Computed values

Compound & Space group & Case & Method & Remark & Result \\
\hline
VTaO$_{4}$ (vanadium tantalum oxide) & P2$_{1}$/c & (001) slab, slab thickness = 5.0 Å & PBEsol & - & surface energy per unit area 1.27 J/m^2 \\
Sr$_{2}$CaPbS$_{4}$ (strontium calcium lead sulfide) & P2/m & - & PBEsol & - & B$_{0}$ 57 GPa \\
intermetallic BaCoGa$_{2}$ & P2$_{1}$/m & - & HSE06 & - & computed band gap 0.00 eV \\
intermetallic YNi$_{3}$Cu$_{9}$ & P$\bar{1}$ & substitutional Co impurity at the Ni site (Co$_\text{Ni}$) (next to 8 Cu and 2 Ni), 1-in-6 replacement & r²SCAN & - & cell parameter a 4.745 Å; b-axis length 6.323 Å; c lattice constant 6.337 Å; ⟨d⟩ from the doped site to its 10 NNs 2.458 Å; change in average atomic volume 0.478 % \\
Tl5BiSe4 & C2/m & (010) surface, 6.4 Å film & PBEsol & - & ionization potential (IP) 4.21 eV \\
CaRuP (calcium ruthenium phosphide) & P4/nmm & (101) slab, slab thickness = 10.4 Å & HSE06 & doubtful: the cells may differ in a second way, such as a distortion that only some of them made, so their differences needn't come from the stated change & WF 3.34 eV \\
SrMg2Pd & Cmcm & neutral H interstitial, 32-atom cell, from the pure elements & PET-OMat-S (machine-learned potential) & - & defect formation energy -0.30 eV \\
Fe2GeSi & P4/mmm & - & r2SCAN+SOC & doubtful: the average over energy may be far from the value at the Fermi level itself, and can even change the other way & DOS near E$_{F}$ (about ±0.4 eV) 0.367 states/eV per atom \\